Computed values

| compound | space group | method | remark | result |
|---|---|---|---|---|
| Ac$_{3}$Ir | P$\bar{3}$m1 | r2SCAN | - | formation energy with respect to competing phases 61 meV/atom; density of states at the Fermi energy 0.93 per eV per atom |
| Zr$_{3}$Fe$_{8}$Cd | R3m | r2SCAN | - | square root of the Fermi-surface average of v_F² 2.10 10⁵ m/s; ω_p²(majority spin) − ω_p²(minority spin) 2.6 eV² |
| LiCa$_{2}$In | Fm$\bar{3}$m | PBE | - | density ρ 2.90 g/cc; formation energy with respect to competing phases -12 meV/atom; energy of cohesion 2.25 eV per atom; density of states at the Fermi energy 0.64 per eV per atom |
| wurtzite AlP | P6$_{3}$mc | r2SCAN | - | volume 20.6 Å3/atom |
| CsKTe3 | Imm2 | r²SCAN+rVV10 | - | volume 39.9 Å3/atom |
| CsHgScS3 | Cmcm | r²SCAN+rVV10 | without LO-TO splitting | top zone-centre optical mode 337 cm-1 |
| Ac3CuSnO7 | P63 | r2SCAN | - | magnetization M 0.00 μ_B/atom |
| Na$_{2}$CS$_{3}$ | C2/c | r²SCAN+rVV10 | - | volume 25.4 Å3/atom |
| Nb$_{6}$GeSb | Pm$\bar{3}$ | r2SCAN | - | volume 17.8 Å3/atom |
| YZnON | P3m1 | r2SCAN | - | magnetization M 0.00 μ_B/atom |
| Rb$_{2}$(NO$_{2}$)Br | Amm2 | r²SCAN+rVV10 | - | magnetization M 0.00 μ_B/atom |
| LuCuSnS$_{3}$ | Cmcm | r2SCAN | - | density ρ 6.13 g/cc; formation energy with respect to competing phases 49 meV/atom; energy of cohesion 4.54 eV per atom |
| NaLi$_{3}$Zn$_{2}$I$_{8}$ | R$\bar{3}$m | r²SCAN+rVV10 | - | volume 31.4 Å3/atom |
| TaSeS$_{3}$ | P$\bar{1}$ | HSE06 | - | theoretical energy gap 0.87 eV |
| Ba$_{4}$HgCdAs$_{4}$ | Cm | r2SCAN | - | density ρ 5.87 g/cc; formation energy with respect to competing phases 0 meV/atom; energy of cohesion 3.24 eV per atom |
| double perovskite K$_{2}$LiAlH$_{6}$ | - | r²SCAN+rVV10 | - | enthalpy of formation -0.38 eV per atom |